Calculated properties

reaction Rh(EtCp)(chd)* → Rh(chd)* + (EtCp)* on Rh(111) precovered with 7.6 CO per nm², 1.57 nm² cell, chd: 1,3-cyclohexadiene by optB88-vdW//rev-vdW-DF2 (remark: the same calculation in rev-vdW-DF2 missed its lab check on clean surfaces' barriers; a lower path may have been missed; DFT didn't follow the whole path) -> Ea from the adsorbed reactant 0.36 eV
H2O* → OH* + H* on Mo(110) precovered with 5.3 Cl/nm², periodic surface cell of 1.12 square nanometres by r2SCAN+rVV10//rev-vdW-DF2 (remark: the same calculation in rev-vdW-DF2 missed its lab check on clean surfaces' barriers) -> Ea from the adsorbed reactant 0.79 eV, ETS − E(separately adsorbed products) 1.96 eV, ΔΔE_TS (covered − clean, each vs. gas phase) 0.49 eV
N2O* → N2* + O* on Ru(0001) precovered with 9.8 CO/nm², periodic surface cell of 1.02 square nanometres by RPBE//rev-vdW-DF2 (remark: the reactant is unbound in this method, so this means little) -> Ea from the adsorbed reactant 0.99 eV
reaction IrCp(CO)2* → Ir(cyclo[CCHCHCHCH])(CO)2* + H* on Ir(211) precovered with 7.7 CO per nm², periodic surface cell of 1.82 square nanometres by RPBE//rev-vdW-DF2 (remark: an adsorbate's ring lies on the surface, and has nearly left its metal; an adsorbed state may be short-lived; the reactant is unbound in this method, so this means little) -> Ea from the adsorbed reactant 0.87 eV